{"formula": "In₂BiSe₃S", "sg": "#12", "xc": "DFT-LDA", "remark": "doubtful: it includes the strain energy of another functional's geometry", "mixing energy relative to In₂BiS₄ and In₂BiSe₄ in the Imma structure [meV atom⁻¹]": 4.352}